DFT results

Q: What does GGA-PBEsol give for the (100) surface of SnGeO4 (space group P-421m) (9.2 Å film)?
A: The surface energy is 1.09 J/m2.

Task: estimate the BLYP result for the 2H-AlP(101̄0) surface (13.4 Å film) (remark: doubtful: it includes the strain energy of another functional's geometry).
Answer: surface energy 0.69 J/m2

Task: estimate the GGA-PBE result for the (101) surface of L10 FePt (space group P4/mmm) (13.1 Å film) (remark: doubtful: it includes the strain energy of another functional's geometry).
Answer: surface energy 1.93 J/m2

Q: What does PW91 give for the orthorhombic Ag-Cu-Al compound Ag₂CuAl₂(001) surface (space group #71) (20.4 Å film) (remark: doubtful: it includes the strain energy of another functional's geometry)?
A: The surface energy is 1.16 J/m2.

Q: What does optB88-vdW give for the monoclinic ZnWO₄(001) surface (9.9 Å film) (remark: doubtful: it includes the strain energy of another functional's geometry)?
A: The surface energy is 1.21 J/m2.

Task: estimate the MACE-MPA-0 (machine-learned potential) result for the rhombohedral ordered ZnS₀.₅Se₀.₅(112̄0) surface (space group #160) (4.0 Å film).
Answer: surface energy 0.26 J/m2

Task: estimate the GGA-PBEsol result for the hexagonal ordered Hf₀.₅Zr₀.₅N(112̄0) surface (space group #187) (9.4 Å film).
Answer: surface energy 2.83 J/m2

Task: estimate the revPBE result for the trigonal ordered Ba₀.₅Ca₀.₅Ga₂P₂(112̄0) surface (space group #164) (3.9 Å film) (remark: doubtful: it includes the strain energy of another functional's geometry).
Answer: surface energy 0.47 J/m2

Task: estimate the GGA-PBE result for the rhombohedral ordered NaTa₀.₅Nb₀.₅O₃(112̄0) surface (space group #148) (8.3 Å film).
Answer: surface energy 1.01 J/m2

Task: estimate the PET-OMat-S (machine-learned potential) result for the rhombohedral Fe-Co compound Fe₄Co(101̄1) surface (space group #166) (8.3 Å film).
Answer: surface energy 2.65 J/m2

Q: What does r2SCAN meta-GGA give for the hexagonal Tl(0001) surface (space group #194) (5.6 Å film) (remark: doubtful: it includes the strain energy of another functional's geometry)?
A: The surface energy is 0.44 J/m2.
When Tl (phase not stated) is measured, the mean surface energy is 0.56 J/m² (553 K).

Task: estimate the GGA-PBE result for the (010) surface of orthorhombic titanium niobium silicide (TiNbSi₂) (space group #71) (9.1 Å film).
Answer: surface energy 1.27 J/m2

Q: What does MEAM (force field) give for the MoPt2-type VPt₂(010) surface (7.6 Å film)?
A: The surface energy is 2.70 J/m2.

Q: What does PBE+D3 give for the (100) surface of SnCO4 (space group I-4) (4.8 Å film) (remark: doubtful: it includes the strain energy of another functional's geometry)?
A: The surface energy is 0.70 J/m2.

Q: What does GGA-PBE give for the orthorhombic Ag-Cu-Au-Sn compound AgCuAu₂Sn₂(100) surface (space group #71) (6.1 Å film)?
A: The surface energy is 0.63 J/m2.

Task: estimate the SevenNet-l3i5 (machine-learned potential) result for the L10 NiPt(110) surface (9.6 Å film).
Answer: surface energy 1.96 J/m2

Q: What does GGA-PBEsol give for the (010) surface of orthorhombic platinum palladium nickel silicide (PtPd₃Ni₂Si₃) (space group #38) (15.8 Å film)?
A: The surface energy is 2.14 J/m2.

Q: What does GGA-PBEsol give for the (010) surface of InGaAl2S6 (space group Cm) (5.5 Å film)?
A: The surface energy is 0.36 J/m2.

Q: What does PBEsol+D3(BJ) give for the trigonal BeZn₂SSe₂(112̄0) surface (space group #156) (9.5 Å film) (remark: doubtful: it includes the strain energy of another functional's geometry)?
A: The surface energy is 0.57 J/m2.

Task: estimate the DFT-LDA result for the (11-20) surface of α-GeTe (space group R3m) (4.2 Å film).
Answer: surface energy 0.37 J/m2

Task: estimate the DFT-LDA result for the rhombohedral GaBP₂(112̄0) surface (space group #160) (5.2 Å film).
Answer: surface energy 1.05 J/m2

Task: estimate the vdW-DF-cx result for the tetragonal Ti-Al compound TiAl₂(001) surface (space group #141) (6.1 Å film) (remark: doubtful: it includes the strain energy of another functional's geometry).
Answer: surface energy 1.96 J/m2

Task: estimate the GGA-PBE result for the CsCl-type CsH(110) surface (5.4 Å film).
Answer: surface energy 0.14 J/m2

Task: estimate the GGA-PBE result for the (010) surface of orthorhombic barium calcium fluoride (BaCa₂F₆) (space group #71) (8.7 Å film).
Answer: surface energy 0.82 J/m2